Calculated properties

- monoclinic AlNbO4 [C2/m], Au substituting for Nb, 1 in 6: r2SCANh calculated widest gap near the Fermi level 2.185 eV, calculated gap between filled and empty levels 2.185 eV